LAK on r²SCAN geometries run on In-Ga-Zn oxide (amorphous, 5:1:6 metal atomic ratio), O atom (bonded to 2 In and 1 Zn; to 2 In and 2 Zn without the defect; 2.98 Å from the defect) at an O vacancy holding one H (charge +1; as H on metal; the missing O was bonded to 1 In and 2 Zn; nearest metals Zn at 1.9 Å, Zn at 2.0 Å, In at 2.3 Å, Zn at 2.8 Å and Zn at 3.1 Å) (remark: such values missed their lab check; a learned potential made the glass; includes a lasting rearrangement of the glass; the sign means little, as η is near 1) finished: ¹⁷O NMR quadrupolar coupling parameter C_Q = 4.05 MHz
LAK on r²SCAN geometries run on In-Zn-O in the amorphous phase (In:Zn at. ratio 2:1), O atom (bonded to 3 In; 3.99 Å from the defect) at an O vacancy holding one H (charge -1; as H on metal; the missing O was bonded to 3 In; nearest metals In at 1.8 Å, In at 2.0 Å, In at 3.0 Å, In at 3.5 Å and Zn at 3.5 Å) (remark: such values missed their lab check; a learned potential made the glass; it may ionize in a larger cell; metals trap two of the electrons, and in HSE06 such forms are almost never as stable as charge +1; includes a lasting rearrangement of the glass) finished: ¹⁷O NMR quadrupolar coupling parameter C_Q = 5.02 MHz
r²SCAN run on Ga-Zn-O in the amorphous phase (Ga:Zn at. ratio 1:5), O atom (bonded to 4 Zn; 3.75 Å from the defect) at interstitial H (charge -1; as a hydroxyl; nearest metals Ga at 2.4 Å, Zn at 2.4 Å, Zn at 2.8 Å, Zn at 3.0 Å and Zn at 3.1 Å) (remark: such values missed their lab check; a learned potential made the glass; metals trap two of the electrons, and in HSE06 such forms are almost never as stable as charge +1; includes a lasting rearrangement of the glass) finished: ¹⁷O NMR quadrupolar coupling parameter C_Q = 1.49 MHz, EFG asymmetry parameter η = 0.21
LAK on r²SCAN geometries run on In-Ga-O in the amorphous phase (In:Ga at. ratio 2:1), O atom (bonded to 4 In; 3.42 Å from the defect) at an O vacancy (charge +2; the missing O was bonded to 3 In; nearest metals In at 2.2 Å, In at 2.3 Å, In at 2.5 Å, In at 3.4 Å and In at 3.4 Å) (remark: such values missed their lab check; a learned potential made the glass) finished: ¹⁷O NMR quadrupolar coupling parameter C_Q = -2.37 MHz
LAK on r²SCAN geometries run on Ga-Zn-O in the amorphous phase (Ga:Zn at. ratio 1:1), O atom (bonded to 1 Ga and 2 Zn; 1.60 Å from the defect) at interstitial H (charge -1; as a hydroxyl; nearest metals Zn at 2.4 Å, Zn at 2.4 Å, Zn at 2.5 Å, Zn at 2.6 Å and Ga at 2.7 Å) (remark: such values missed their lab check; a learned potential made the glass; metals trap two of the electrons; includes a lasting rearrangement of the glass) finished: ¹⁷O NMR quadrupolar coupling parameter C_Q = 2.63 MHz
r²SCAN run on amorphous InGaZnO4 generated with a cooling rate of 3 K/ps, O atom (bonded to 3 Ga; 2.52 Å from the defect) at an O vacancy with one H 4.4 Å away (charge +1; as H on metal; the missing O was bonded to 2 Ga and 1 Zn; the metals nearest to the vacant site are Ga at 1.8 Å, Ga at 2.0 Å, Zn at 2.7 Å, Zn at 2.9 Å and Zn at 3.2 Å) (remark: such values missed their lab check; a learned potential made the glass) finished: ¹⁷O NMR quadrupolar coupling parameter C_Q = 4.94 MHz, EFG asymmetry parameter η = 0.47
HSE06 on r²SCAN geometries run on amorphous In-Zn oxide (In:Zn = 5:1), O atom (bonded to 2 In and 1 Zn; 2.90 Å from the defect) at an O vacancy holding one H (charge +1; as H on metal; the missing O was bonded to 2 In and 2 Zn; nearest metals Zn at 1.9 Å, In at 2.2 Å, In at 2.3 Å, Zn at 2.7 Å and In at 3.8 Å) (remark: such values missed their lab check; a learned potential made the glass) finished: ¹⁷O NMR quadrupolar coupling parameter C_Q = 5.37 MHz
r²SCAN run on amorphous In-Zn oxide (In:Zn = 1:5), O atom (bonded to 2 In and 2 Zn at 1.91 to 2.28 Å), defect-free, quenched sample 5 (remark: such values missed their lab check; a learned potential made the glass) finished: ¹⁷O NMR quadrupolar coupling parameter C_Q = -1.63 MHz, EFG asymmetry parameter η = 0.73
HSE06 on r²SCAN geometries run on amorphous In-Ga-Zn oxide (In:Ga:Zn = 2:3:1), O atom (bonded to 1 In and 2 Ga; 3.55 Å from the defect) at interstitial H (charge -1; as a hydroxyl; nearest metals Ga at 2.3 Å, Ga at 2.4 Å, In at 2.7 Å, In at 2.8 Å and In at 3.0 Å) (remark: such values missed their lab check; a learned potential made the glass; metals trap two of the electrons, and in HSE06 such forms are almost never as stable as charge +1; includes a lasting rearrangement of the glass) finished: ¹⁷O NMR quadrupolar coupling parameter C_Q = 4.32 MHz
LAK on r²SCAN geometries run on amorphous In-Ga oxide (In:Ga = 1:1), O atom (bonded to 2 In and 1 Ga; 2.83 Å from the defect) at an O vacancy holding two H (charge 0; as two H on metals; the missing O was bonded to 3 Ga; nearest metals Ga at 1.6 Å, Ga at 2.1 Å, Ga at 2.4 Å, In at 3.3 Å and Ga at 3.4 Å) (remark: such values missed their lab check; a learned potential made the glass; includes a lasting rearrangement of the glass; the sign means little, as η is near 1) finished: ¹⁷O NMR quadrupolar coupling parameter C_Q = 4.07 MHz
HSE06 on r²SCAN geometries run on In-Ga-Zn oxide (amorphous, 10:1:1 metal atomic ratio), O atom (bonded to 2 In, 1 Ga and 1 Zn at 1.87 to 2.55 Å), melt-quench model no. 7, without defects (remark: such values missed their lab check; a learned potential made the glass) finished: ¹⁷O NMR quadrupolar coupling parameter C_Q = -1.71 MHz
LAK on r²SCAN geometries run on Ga-Zn-O in the amorphous phase (Ga:Zn at. ratio 2:1), O atom (bonded to 2 Ga and 1 Zn; 3.93 Å from the defect) at interstitial H (charge -1; as a hydroxyl; nearest metals Ga at 2.2 Å, Ga at 2.2 Å, Zn at 2.4 Å, Ga at 2.9 Å and Ga at 3.1 Å) (remark: such values missed their lab check; a learned potential made the glass; metals trap two of the electrons) finished: ¹⁷O NMR quadrupolar coupling parameter C_Q = 5.53 MHz
HSE06 on r²SCAN geometries run on Ga-Zn-O in the amorphous phase (Ga:Zn at. ratio 1:2), O atom (bonded to 1 Ga and 3 Zn; 3.35 Å from the defect) at interstitial H (charge -1; as a hydroxyl; nearest metals Zn at 2.3 Å, Zn at 2.4 Å, Zn at 2.6 Å, Zn at 2.7 Å and Ga at 3.0 Å) (remark: such values missed their lab check; a learned potential made the glass; metals trap two of the electrons, and in HSE06 such forms are almost never as stable as charge +1; includes a lasting rearrangement of the glass; the sign means little, as η is near 1) finished: ¹⁷O NMR quadrupolar coupling parameter C_Q = 3.15 MHz
HSE06 on r²SCAN geometries run on amorphous In-Ga-Zn oxide (In:Ga:Zn = 3:1:1), O atom (bonded to 3 In, 1 Ga and 1 Zn at 2.09 to 2.29 Å), defect-free, quenched sample 7 (remark: such values missed their lab check; a learned potential made the glass) finished: ¹⁷O NMR quadrupolar coupling parameter C_Q = 1.45 MHz
r²SCAN run on In-Zn-O in the amorphous phase (In:Zn at. ratio 1:2), O atom (neighbours Zn at 1.92 Å (which has 4 O), Zn at 1.97 Å (4 O), Zn at 1.99 Å (4 O), In at 2.22 Å (6 O); 3.55 Å from the defect) at an O vacancy (charge 0; the missing O was bonded to 4 Zn; nearest metals Zn at 1.6 Å, Zn at 1.7 Å, Zn at 1.8 Å, Zn at 2.4 Å and Zn at 3.4 Å) (remark: such values missed their lab check; a learned potential made the glass; the sign means little, as η is near 1) finished: ¹⁷O NMR quadrupolar coupling parameter C_Q = -1.41 MHz, EFG asymmetry parameter η = 0.97
HSE06 on r²SCAN geometries run on amorphous Ga2O3, O atom (bonded to 3 Ga; 3.34 Å from the defect) at interstitial H (charge -1; as a hydroxyl; nearest metals Ga at 2.5 Å, Ga at 2.5 Å, Ga at 2.8 Å, Ga at 2.9 Å and Ga at 3.1 Å) (remark: such values missed their lab check; a learned potential made the glass; metals trap two of the electrons) finished: ¹⁷O NMR quadrupolar coupling parameter C_Q = 5.77 MHz